compound	case	method	remark	out-of-plane IR intensity per cell [km/mol]
Si(001)-(2×1):H surface (termination intact outside the sites involved)	band of the rock of GeH2 bonded to two Ge (mixed with the motion of the slab's own bonds; rock of GeH3 bonded to Ge; one mode per cell) at the reacting site after the step Ge2H6(g) → Ge2H5* + H* (at the two atoms of one dimer (bare Si and bare Ge)), simulation cell of 2.4 nm²	DFT (PBEsol)	not checked against measurements; the product may have lower forms; less sure, as it couples to atoms that were held	0.7
amorphous SiO2 with 4.1 OH per nm²	band of the Si-O stretch of OH bonded to Mo and Si (one mode per cell) at the reacting site before the step O-H* + O-MoCl4* → (O)2MoCl3* + HCl (earlier: MoCl5 binds at O-H and loses Cl as HCl), 1.5 nm² cell	rev-vdW-DF2	not checked against measurements; one small patch, and a learned potential made the glass; less sure, as it couples to atoms that were held	40